Simulation summary

formula; space group; case; theory; remark; result
SiH₄/GaSb(110), clean surface; -; non-dissociative adsorption, θ = 0.63 nm⁻²; r2SCAN+rVV10; -; "net Bader charge of the adsorbate -0.01 e; shift in the local vacuum level above the surface upon adsorption -0.18 eV"
amorphous SiO2 with 4.1 Si-CH3 per nm²; -; etch step (*O)3Si(CH3) + HF(g) + H2O(g) → (*O)3SiF + CH4(g) + H2O(g) (HF replacing CH3, with H2O as the proton's relay), Si site with initial d(Si–O) = 1.62, 1.64, 1.67 Å and d(Si–C) = 1.85 Å, 1.45 nm² supercell; rev-vdW-DF2//r2SCAN+rVV10; "r2SCAN+rVV10 missed its lab check on barriers; a lower path may exist; may include the release of crowding strain; one patch of a glass that a learned potential made; one site of one small amorphous model"; "intrinsic activation energy (relative to the adsorbed reactant) 2.23 eV; energy of the transition state relative to the isolated reactants 1.30 eV; reverse activation energy from the adsorbed products 3.22 eV"
W (tungsten); Im3̄m; interstitial S, ground-state configuration, S adjacent to 6 W; r2SCAN; -; "S Bader charge -1.34 e; volume of the S atom's Bader basin 12.7 Å^3"
the gas-phase reaction WCl5 + Si(NH2)4 → W(NHSi(NH2)3)Cl4 + HCl; -; "second reactant: a molecular model of an amino group; surface modeled: silicon nitride"; ωB97M-V//ωB97X-D3(BJ) (ωB97X-V for some structures); "not checked against measurements; another of the model's groups binds in the highest saddle, which may lie too low; a far lower saddle may exist; strong spin-orbit coupling is left out"; transition-state enthalpy at 298 K (relative to the separated reactants, doublet path, step 2 of 2) -47.1 kJ/mol
amorphous In-Ga-O with In:Ga = 1:5; -; "O atom (bonded to 3 Ga; 3.69 Å from the defect) at interstitial H (charge -1; as a hydroxyl; nearest metals Ga at 2.6 Å, Ga at 2.6 Å, In at 2.8 Å, Ga at 3.1 Å and Ga at 3.1 Å)"; LAK on r2SCAN geometries; "such values missed their lab check; a learned potential made the glass; metals trap two of the electrons, and in HSE06 such forms are almost never as stable as charge +1"; C_Q (e²qQ/h) of ¹⁷O 3.11 MHz
amorphous mixed oxide of indium, gallium and zinc in the atomic proportions 1:1:2; -; "O atom (bonded to 2 In and 2 Zn; 2.71 Å from the defect) at an O vacancy holding one H (charge +1; as H on metal; the missing O was bonded to 1 In, 1 Ga and 2 Zn; nearest metals Zn at 1.9 Å, Zn at 1.9 Å, In at 2.3 Å, Ga at 2.9 Å and Ga at 3.6 Å)"; r2SCAN; "such values missed their lab check; a learned potential made the glass"; "C_Q (e²qQ/h) of ¹⁷O -1.82 MHz; electric field gradient asymmetry parameter 0.40"
(100)-(2×1) Si₀.₅Ge₀.₅ with one Cl on each dimer atom; -; etch step Cl2(g) → Cl (held as an anion, near the surface but with no covalent bond to it) + Cl (on the site's own Si and its neighbour Ge), with the surface's Si-Ge parted (the first reaction of Cl2 near the Si-Ge back bond of (*Ge)(*GeCl)(*Si)SiCl), surface unit cell of 1.22 nm²; RPBE//r2SCAN+rVV10; "not checked against measurements; one random arrangement of the alloy"; "adsorption energy before reaction (negative if bound) 0.12 eV; energy of reaction, separated reactants to product 0.70 eV"
gaseous TaF3; -; 10 Pa in 100 Pa of N2; unimolecular rate theory on ωB97M(2)//PBE0-D3(BJ); "the same calculation in ωB97M-V missed its lab check on main-group rates; the fastest channel needs a change of spin, so may be far slower; a ground state's spin is unsure"; "lg(k_upper / s⁻¹) at 100 °C, one-step unimolecular decomposition, sum over channels -72.6; lg(k_upper / s⁻¹) at 200 °C, one-step unimolecular decomposition, sum over channels -54.4; lg(k_upper / s⁻¹) at 300 °C, one-step unimolecular decomposition, sum over channels -42.6; lg(k_upper / s⁻¹) at 400 °C, one-step unimolecular decomposition, sum over channels -34.4"
monoclinic (P21/c) Hf0.5Zr0.5O2 with La on 6.25% of the cation sites and compensating vacancies on 1.56% of the O sites; -; clamped to the polar phase's (001) plane at +1% biaxial strain, in its own lowest orientation, one quasi-random Hf15Zr15La2O63 cell; LDA; not checked against measurements; "shortest pseudocubic lattice parameter 5.072 Å; middle pseudocubic lattice parameter 5.196 Å; largest of the three pseudocubic cell lengths 5.277 Å"
the gas-phase dissociation Si(iBu)F2 → Si(iBu)F + F; -; -; CCSD(T)//ωB97X-D3(BJ); not checked against measurements; dissociation energy at 0 K 5.16 eV
chd adsorbed on Ru(0001) precovered with 1.9 (EtCp) per nm²; -; 1.59 nm² cell, chd: 1,3-cyclohexadiene; rev-vdW-DF2; -; "net Bader charge of the adsorbate -0.45 e; Δφ on adsorption -0.25 eV; upper end of the adsorbate's harmonic vibrational spectrum 3035 cm-1"
2H-tungsten disulfide; -; interstitial Co; r2SCAN+rVV10; -; "net atomic charge of Co from Bader analysis, defect charge state +1 0.69 e; net atomic charge of Co from Bader analysis, defect charge state 0 0.49 e; net atomic charge of Co from Bader analysis, defect charge state -1 0.37 e"
bare C54-TiSi2(001); -; "Cl atom (in AlCl3; bonded to Al, and to Ti of the surface; one of 3 alike) of reacted AlCl3 (inserted into a surface bond), coverage 0.64 per nm²"; r2SCAN ΔSCF on r2SCAN+rVV10 geometries; "its lab check passed, but had no case like this; the thin slab distorts; the surface is metastable, as it has a lower form; other products may be lower"; binding energy of the Cl 2p3/2 photoemission line (zero at the Fermi level, calibrated using one measured line) 199.34 eV
amorphous Ga-Zn oxide (Ga:Zn = 2:1); -; "Zn atom (neighbours O at 1.92, 1.95 and 2.03 Å; nearest metal Zn at 2.98 Å; 1.91 Å from the defect) at an O vacancy (charge +1; the missing O was bonded to 2 Ga and 1 Zn; nearest metals Zn at 1.9 Å, Ga at 1.9 Å, Ga at 2.5 Å, Ga at 3.1 Å and Ga at 3.2 Å)"; HSE06 on r2SCAN geometries; "a learned potential made the glass; this form is never the stable one in HSE06"; "s-like net spin within the atom's PAW radius 0.029 electrons; p spin population ρp inside the atom's PAW sphere 0.031 electrons; d spin density integrated over the atom's PAW sphere 0.009 electrons"
Mo(CO)(N₂) → Mo(N₂) + CO (gas phase); -; -; PBE0-D3(BJ)//ωB97X-D3(BJ); "not checked against measurements; a ground state's spin is unsure; a ligand is only loosely held, with no true bond"; dissociation energy at 0 K 1.45 eV
the gas-phase dissociative ionization e⁻ + Te(CF3)Cl → TeCl⁺ + CF3 + 2 e⁻; -; -; r2SCAN-D4//ωB97X-D3(BJ); not checked against measurements; 0 K thermochemical threshold energy 10.71 eV